Simulation summary

Calculations on an extra Fe atom in amorphous HfO2 (charge +3, Fermi level at mid-gap, mean over cells' lowest sites) with HSE06 on r²SCAN geometries (remark: not checked against measurements; a learned potential made the glass; the glass settled further in some cells) yield an E_sol (ref. free Fe atom) of -3.34 eV.
With r2SCAN meta-GGA, we obtain for an added Mo atom in a-ZrSiO4 (net charge 0, mean of per-cell minimum-energy sites) (remark: not checked against measurements; a learned potential made the glass) a solution energy relative to bulk Mo of 3.49 eV and an E_sol (ref. free Mo atom) of -2.13 eV.
Calculations on one H2O molecule in amorphous TiSi2O6 network (guest in the most stable position of one cell, its centre 2.32 Å from the nearest atom of the empty glass, nearest guest–host pair H–O at 1.58 Å) with r²SCAN+rVV10 (remark: not checked against measurements; a learned potential made the glass) yield a solution energy (relative to the free gas, negative if bound) of -1.13 eV and a change in zero-point energy on dissolution of 0.13 eV.
Calculations on a Be_Si center in orthorhombic RhSi (rhodium monosilicide) (Pnma, #62) with optB86b-vdW on r²SCAN geometries (remark: not checked against measurements) yield a Be impurity formation energy, referenced to bulk Be and bulk Si of 1.08 eV.